DFT results

| Crystal | Space group | System | Theory | Remark | Result |
|---|---|---|---|---|---|
| SiH–TiSi<sub>2</sub>(131) adsorption system (Strukturbericht C54 substrate, Si/Ti termination, Miller indices in the a < b < c setting) | - | - | RPBE//rev-vdW-DF2 | the same calculation in rev-vdW-DF2 missed its lab check | formation energy (against SiH4(g) and H2(g)) -0.66 eV |
| amorphous indium-gallium oxide (1:1 In:Ga) | - | O atom (bonded to 1 In and 2 Ga; 3.14 Å from the defect) at interstitial H (charge -1; as H on metal; nearest metals Ga at 1.6 Å, Ga at 2.5 Å, Ga at 2.5 Å, In at 2.9 Å and Ga at 3.2 Å) | LAK on r2SCAN geometries | such values missed their lab check; a learned potential made the glass; usually not the lowest form at this charge | quadrupole coupling C_Q of ¹⁷O 5.76 MHz |
| gaseous dmamp | - | name: 1-dimethylamino-2-methyl-2-propoxyl radical | B2GP-PLYP-D3(BJ)//ωB97X-D3(BJ) | not checked against measurements | vertical ionization energy 7.83 eV; adiabatic ionization energy (the cation is rearranged) 4.52 eV; vertical electron affinity 1.63 eV; anion vertical detachment energy 2.15 eV |
| gallium(III) phosphide | F-43m | Te_P at the (111) intrinsic stacking fault, charge state +1 | r2SCAN (VASP) | not checked against measurements; uncertain by about 0.005 eV from the potential step across the fault | segregation energy (on the site nearest the fault plane, negative if bound, from the side of the polar fault on which the guest's energy is lower) -0.048 eV |
| diamond (carbon) | - | defect pair of a substitutional germanium dopant and a substitutional oxygen dopant (Ge<sub>C</sub>–O<sub>C</sub>), most favourable atomic arrangement for each defect charge | hybrid DFT (HSE06) | - | transition level above the valence band top at a hydrostatic volume change of -1.5% (+1/0) 2.027 eV; transition level above the valence band top at a hydrostatic volume change of +1.5% (+1/0) 2.071 eV; transition level above the valence band top at -2% biaxial strain in the (001) plane in the most favourable orientation (+1/0) 1.477 eV; transition level above the valence band top at +2% biaxial strain in the (001) plane in the most favourable orientation (+1/0) 1.679 eV; transition level above the valence band top at -1% strain under uniaxial stress along [110] in the most favourable orientation (+1/0) 1.814 eV; transition level above the valence band top at +1% strain under uniaxial stress along [110] in the most favourable orientation (+1/0) 1.950 eV |
| molybdenum disilicide | I4/mmm | hydrogen interstitial (H<sub>i</sub>) | PBEsol + defect scattering theory | not checked against measurements; only the initial slope, as a whole at.% may add far less; may not be converged with the cell's size | residual resistivity in the dilute limit (averaged over directions) 8.97 μΩ cm per at.% |
| bare amorphous InGaZnO4 | - | F atom (bonded to 2 Zn of the surface) of reacted ClF3 (split into ClF2 (on In and O) and F (on Zn)), coverage 0.86 per nm² | r2SCAN+rVV10 | one small patch, and a learned potential made the glass; other products may be lower | shortest bond length F-Zn (to the surface) 1.96 Å; longest bond length F-Zn (to the surface) 2.01 Å; height above the adsorbate-free surface's top heavy atom -0.1 Å |
| zinc-blende GaAs | F-43m | Si migration by the interstitial mechanism, path: the lowest for long-range travel, charge +2 | DFT (r2SCAN) | this method missed its lab check | migration volume (positive if pressure raises the barrier) 4.6 Å³; slope of the migration barrier with tensile biaxial strain in the (001) plane (minimum over orientations) -41 meV/%; slope of the migration barrier with tensile biaxial strain in the (001) plane (maximum over orientations) 11 meV/%; slope of the migration barrier with tensile strain under uniaxial stress along [110] (minimum over orientations) -101 meV/%; slope of the migration barrier with tensile strain under uniaxial stress along [110] (maximum over orientations) 60 meV/% |
| reaction Al(N(CH3)2)3* + Ti(N(CH3)2)2Cl2* → Al(N(CH3)2)3Cl* + Ti(N(CH3)2)2Cl* on Al-terminated Al3Ti(110) | - | - | optB88-vdW//rev-vdW-DF2 | this method puts whole depositions too far uphill | reaction energy (each species adsorbed separately) 0.21 eV |
| pristine Cu(100) | - | ordered monolayer of the carboxylic acid C5H10O2 (R-COOH → RCOO* + ½ H2, R = butyl), grafting density 3.94 molecules/nm², 1 per simulation cell | optB88-vdW on rev-vdW-DF2 geometries | this kind of calculation missed its lab check; such changes were mostly too negative; noisy by about 0.05 eV | change in work function on coating -0.86 eV |
| 2H-MoS2 | P63/mmc | Sn on S's site | r2SCAN+rVV10 | the spin is unsure | local moment on the Sn atom (charge -1, in its PAW sphere) 0.10 μB |
| zinc-blende GeSi | - | magnesium at the germanium position (Mg<sub>Ge</sub>), ordered supercell, q = 0, 2 unpaired spins, defect density 1e20 cm⁻³ | HSE06 (partly with r2SCAN force constants) + T-matrix and Boltzmann transport | the same calculation in r2SCAN missed its lab check; leaves out scattering by the defect's spin or reorientation; the change in the bonds probably reaches beyond the atoms calculated; rough, as its electronic state depends on the k-points; the real, disordered material conducts heat much less well | lattice thermal conductivity at 300 K (with only the defect's mass change) 94.3 W/(m K); lattice thermal conductivity at 300 K (with only the defect's force-constant change) 42.0 W/(m K) |
| Ta<sub>2</sub>AlC | P6<sub>3</sub>/mmc | interstitial copper diffusion | optB86b-vdW on r2SCAN geometries | not checked against measurements | migration barrier (within the (001) plane) 0.84 eV; upper bound on the migration barrier (in all three dimensions) 7.93 eV; solution energy at the highest saddle (against bulk Cu) 1.55 eV |
| non-crystalline In–Ga–Zn oxide with [In]:[Ga]:[Zn] = 4:1:1 | - | Zn atom (neighbours O at 1.86, 1.86 and 2.01 Å; nearest metal In at 3.02 Å; 2.51 Å from the defect) at an O vacancy (charge +2; the missing O was bonded to 3 In and 1 Zn; nearest metals In at 2.4 Å, In at 2.4 Å, In at 2.5 Å, Zn at 2.5 Å and Zn at 3.2 Å) | LAK on r2SCAN geometries | such values missed their lab check; a learned potential made the glass | quadrupole coupling C_Q of ⁶⁷Zn 49.3 MHz; field-gradient asymmetry η 0.69 |
| polar orthorhombic (Pca21) ZrO2 with Ce on 6.25% of the cation sites | - | (001) film at +1% biaxial strain, one quasi-random Zr30Ce2O64 cell, uniform polarization reversal with oxygen crossing the cation planes, through Pbcm | DFT-PBEsol | the same calculation in r2SCAN+rVV10 missed its lab check; real films switch at far lower fields | intrinsic coercive field from the path's steepest slope (forward) 13.9 MV/cm; intrinsic coercive field from the path's steepest slope (backward) 13.8 MV/cm |
| V_Al–O_N at the 180° (10-10) DW in w-AlN | - | zigzag IDB*, q = -2, defect sites (0.333, 0.667, 0) and (0.333, 0.667, -0.5) in the nonpolar parent cell, 1 defect per 93 Å² | HSE06 on r2SCAN+rVV10 geometries | not checked against measurements; the defect partly reverses its neighbours; uncorrected for its images' field, which can attract the wall | binding energy to the wall (positive if they attract) 0.139 eV; size of its energy difference between the two domains 0.848 eV |